Formula  Symmetry  Case  Functional  Remark  Average nearest-neighbor distance [Å]  Slab thickness between the outermost nuclei [Å]  Separation of the closest pair of atoms [Å]
BaMnGe  P4/nmm  (100) surface, 3.9 Å film  LDA  doubtful: this method may have relaxed the cell to another structure than the given one  2.576  2.921  2.334